Simulation summary

Within r²SCAN+rVV10, MgRhF<sub>6</sub> (No. 12) is found to have a mean Bader charge (Mg) of 1.80 e, a mean Bader charge (Rh) of 2.05 e and a mean Bader charge (F) of -0.64 e.
barium lanthanum indate (BaLaInO<sub>4</sub>) (No. 29) was studied in r2SCAN, where its mean Bader charge (Ba) equals 1.54 e, its mean Bader charge (La) equals 2.09 e, its mean Bader charge (In) equals 1.91 e and its mean Bader charge (O) equals -1.38 e.
Within r2SCAN, BaAg2TiO4 (I222) is found to have a mean Bader charge (Ag) of 0.57 e, a mean Bader charge (Ba) of 1.58 e, a mean Bader charge (Ti) of 2.18 e and a mean Bader charge (O) of -1.23 e.
VSn<sub>2</sub> (No. 70) was studied in r2SCAN, where its mean Bader charge (V) equals 0.64 e and its mean Bader charge (Sn) equals -0.32 e.
Ba<sub>8</sub>Rh<sub>3</sub>Ag (No. 166) was studied in r²SCAN+rVV10, where its mean Bader charge (Ba) equals 0.84 e, its mean Bader charge (Rh) equals -1.76 e and its mean Bader charge (Ag) equals -1.27 e.
Within r2SCAN, Ca4CdO5 (C2/m) is found to have a mean Bader charge (Ca) of 1.53 e, a mean Bader charge (Cd) of 1.17 e and a mean Bader charge (O) of -1.46 e.
Within r²SCAN+rVV10, Cs<sub>3</sub>Hg<sub>2</sub>CdCl<sub>9</sub> (No. 164) is found to have a mean Bader charge (Cs) of 0.88 e, a mean Bader charge (Hg) of 0.97 e, a mean Bader charge (Cd) of 1.23 e and a mean Bader charge (Cl) of -0.65 e.
Within r2SCAN, YAuZn (No. 189) is found to have a mean Bader charge (Y) of 1.75 e, a mean Bader charge (Au) of -1.66 e and a mean Bader charge (Zn) of -0.09 e.
Within r²SCAN+rVV10, Cs2ZnI4 (Pnma) is found to have a mean Bader charge (Cs) of 0.84 e, a mean Bader charge (Zn) of 0.80 e and a mean Bader charge (I) of -0.62 e.
AgZn<sub>3</sub>Ga (No. 63) was studied in r2SCAN, where its mean Bader charge (Ag) equals -0.29 e, its mean Bader charge (Zn) equals 0.11 e and its mean Bader charge (Ga) equals -0.05 e.
Sc<sub>3</sub>Rh<sub>3</sub>GeAs<sub>2</sub> (No. 189) was studied in r2SCAN, where its mean Bader charge (Sc) equals 1.61 e, its mean Bader charge (Rh) equals -0.78 e, its mean Bader charge (Ge) equals -0.12 e and its mean Bader charge (As) equals -1.18 e.
thortveitite-type Ca2As2O7 (C2/m) was studied in r2SCAN, where its mean Bader charge (Ca) equals 1.66 e, its mean Bader charge (As) equals 2.89 e and its mean Bader charge (O) equals -1.30 e.
Within r2SCAN, LaPdAl (No. 189) is found to have a mean Bader charge (La) of 1.37 e, a mean Bader charge (Pd) of -1.86 e and a mean Bader charge (Al) of 0.48 e.
V<sub>2</sub>WB<sub>6</sub> (No. 191) was studied in r2SCAN, where its mean Bader charge (V) equals 1.30 e, its mean Bader charge (W) equals 1.16 e and its mean Bader charge (B) equals -0.63 e.
Within r²SCAN+U, CuTeF<sub>6</sub> (No. 2) is found to have a mean Bader charge (Cu) of 1.48 e, a mean Bader charge (Te) of 2.81 e and a mean Bader charge (F) of -0.72 e.
Within r²SCAN+rVV10, C<sub>14</sub>H<sub>14</sub>Mn<sub>2</sub>NO<sub>8</sub>P (No. 2) is found to have a mean Bader charge (N) of -1.50 e, a mean Bader charge (H) of 0.03 e, a mean Bader charge (Mn) of 0.88 e, a mean Bader charge (C) of 0.59 e, a mean Bader charge (P) of 0.77 e and a mean Bader charge (O) of -1.20 e.
C1 F1 K1 O3 Zn1 (P6̄c2) was studied in r2SCAN, where its mean Bader charge (K) equals 0.89 e, its mean Bader charge (Zn) equals 1.43 e, its mean Bader charge (C) equals 2.37 e, its mean Bader charge (O) equals -1.29 e and its mean Bader charge (F) equals -0.82 e.
Within r²SCAN+U, Pr<sub>2</sub>ZnMnO<sub>6</sub> (No. 12) is found to have a mean Bader charge (Pr) of 2.22 e, a mean Bader charge (Zn) of 1.39 e, a mean Bader charge (Mn) of 1.98 e and a mean Bader charge (O) of -1.30 e.
V<sub>6</sub>Mn<sub>5</sub>Co (No. 71) was studied in r2SCAN, where its mean Bader charge (V) equals 0.69 e, its mean Bader charge (Mn) equals -0.64 e and its mean Bader charge (Co) equals -0.94 e.
Within r²SCAN+rVV10, RuTe<sub>8</sub>Cl<sub>2</sub> (No. 15) is found to have a mean Bader charge (Ru) of -0.08 e, a mean Bader charge (Te) of 0.18 e and a mean Bader charge (Cl) of -0.67 e.
Within r²SCAN+rVV10, AgSbCl<sub>6</sub> (No. 12) is found to have a mean Bader charge (Ag) of 0.69 e, a mean Bader charge (Sb) of 2.31 e and a mean Bader charge (Cl) of -0.50 e.
Within r²SCAN+rVV10, LaAc5P6 (C2/m) is found to have a mean Bader charge (La) of 1.75 e, a mean Bader charge (Ac) of 1.87 e and a mean Bader charge (P) of -1.85 e.
Ni<sub>7</sub>Cu<sub>3</sub> (No. 12) was studied in r2SCAN, where its mean Bader charge (Ni) equals -0.02 e and its mean Bader charge (Cu) equals 0.04 e.
RuZnSn<sub>4</sub> (No. 140) was studied in r2SCAN, where its mean Bader charge (Ru) equals -0.78 e, its mean Bader charge (Zn) equals 0.21 e and its mean Bader charge (Sn) equals 0.14 e.
Within r2SCAN, CuGa<sub>3</sub> (No. 123) is found to have a mean Bader charge (Cu) of -0.16 e and a mean Bader charge (Ga) of 0.05 e.
Within r2SCAN, Sr2PtAg (P21/m) is found to have a mean Bader charge (Sr) of 1.33 e, a mean Bader charge (Pt) of -1.72 e and a mean Bader charge (Ag) of -0.94 e.
BaPd (No. 194) was studied in r2SCAN, where its mean Bader charge (Ba) equals 1.12 e and its mean Bader charge (Pd) equals -1.12 e.
ordered SnTe<sub>0.8</sub>S<sub>0.2</sub> (No. 139) was studied in r²SCAN+rVV10, where its mean Bader charge (Sn) equals 0.75 e, its mean Bader charge (Te) equals -0.68 e and its mean Bader charge (S) equals -1.03 e.
K4BaF6 (R-3c) was studied in r2SCAN, where its mean Bader charge (K) equals 0.89 e, its mean Bader charge (Ba) equals 1.64 e and its mean Bader charge (F) equals -0.87 e.
C<sub>7</sub>H<sub>8</sub>N<sub>2</sub>O<sub>4</sub> (No. 2) was studied in r²SCAN+rVV10, where its mean Bader charge (C) equals 0.75 e, its mean Bader charge (H) equals 0.31 e, its mean Bader charge (O) equals -1.25 e and its mean Bader charge (N) equals -1.37 e.
Rb<sub>2</sub>KInF<sub>6</sub> (No. 87) was studied in r2SCAN, where its mean Bader charge (Rb) equals 0.91 e, its mean Bader charge (K) equals 0.89 e, its mean Bader charge (In) equals 2.17 e and its mean Bader charge (F) equals -0.81 e.
Ba<sub>2</sub>CeTcO<sub>6</sub> (No. 225) was studied in r2SCAN, where its mean Bader charge (Ba) equals 1.59 e, its mean Bader charge (Ce) equals 2.27 e, its mean Bader charge (Tc) equals 2.13 e and its mean Bader charge (O) equals -1.26 e.